Computed values

crystal & system & method & remark & stable charge across the gap of amorphous In2O3 [e] \\
\hline
V_O near the a-HfO$_2$/a-In$_2$O$_3$ interface & d = 1.6 Å from interface 2 into a-In$_2$O$_3$, local coordination 4 × In & r2SCAN meta-GGA & one site in one model; shallow levels aren't counted; a nearby site is lower; a lower state of another sort isn't counted; a lower structure may be missing & 2 \\